Simulation summary

DFT-HSE06 predicts that a V_{N}-V_{Al} pair in aluminum nitride (charge +1, spin 1/2, about C1 symmetry, nucleus: Al with 4 N at 1.86 to 1.89 Å, 1.86 Å from the atom with the most spin) (remark: the isotropic part lacks core polarization) has an a_iso(²⁷Al) of -29.1 MHz and a ²⁷Al anisotropic hyperfine constant b (A∥ = a + 2b) of 1.44 MHz.
r2SCAN on HSE06 geometries predicts that the P_{Al} defect in alpha-alumina in #167 (charge -3, spin 1/2, about C1 symmetry, nucleus: Al with 6 O at 1.83 to 1.98 Å, 4.49 Å from the atom with the most spin) (remark: this charge is never the stable one; the isotropic part lacks core polarization) has an a_iso(²⁷Al) of 20.9 MHz and a ²⁷Al anisotropic hyperfine constant b (A∥ = a + 2b) of 1.25 MHz.